{"formula": "Σ = 3 (441)_1/(225)_2 asymmetrical [1-10] tilt boundary in b.c.c. tungsten", "xc": "r²SCAN", "shortest W-W distance [Å]": 2.49}